Computed values

* Ge grown at 900 °C and doped with Ga to 10^20.16 cm⁻³: VASP (PBEsol with hybrid band edges) log10 of the holes per cm³ 20.16, acceptor level 0.00817 eV, supersaturation -0.370 eV
* Sb dissolved in Ag at 350°C under +1 GPa: DFT-PBEsol (remark: positive pressure is hydrostatic tension) solute-vacancy binding energy 0.217 eV, exchange barrier 0.499 eV